r2SCAN + Landauer transport predicts that Ni impurity at the fcc Rh Σ9 (221)[1-10] symmetric tilt GB (substituting for Rh, 4.62 solute atoms per nm²) (remark: this method missed its lab check on pure metals' clean boundaries; what a magnetic solute adds depends strongly on the functional; the functionals differ on the solute's moment; may not be converged) has a specific resistance of one spin channel alone (spin up) of 1.10 fΩ m² and a specific resistance of one spin channel alone (spin down) of 0.901 fΩ m². PBEsol + Landauer transport gives Ru at the Σ17 (410)[001] symmetric tilt grain boundary in fcc Cu (substituting for Cu, 3.79 solute atoms per nm²) (remark: the same calculation in r2SCAN missed its lab check on pure metals' clean boundaries; what a magnetic solute adds depends strongly on the functional; the functionals differ on the solute's moment; may not be converged; its magnetic state is unsure) a specific resistance of one spin channel alone (spin up) of 1.07 fΩ m² and a specific resistance of one spin channel alone (spin down) of 1.07 fΩ m². LDA + Landauer transport predicts that Mn at the Σ13 (510)[001] symmetric tilt grain boundary in bcc Mo (substituting for Mo, 1.32 solute atoms per nm²) (remark: the same calculation in r2SCAN missed its lab check on pure metals' clean boundaries; the functionals differ widely on the added resistance; what a magnetic solute adds depends strongly on the functional; the functionals differ on the solute's moment; may not be converged; its magnetic state is unsure) has a specific resistance of one spin channel alone (spin up) of 1.11 fΩ m² and a specific resistance of one spin channel alone (spin down) of 1.11 fΩ m².